polar orthorhombic (Pca21) HfO2 with Ca on 3.12% of the cation sites and compensating vacancies on 1.56% of the O sites, clamped to the polar phase's (001) plane at +3% biaxial strain, in its own lowest orientation, one quasi-random Hf31CaO63 cell
functional: PBEsol
remark: not checked against measurements
energy relative to the polar Pca21 film: -25.3 meV per formula unit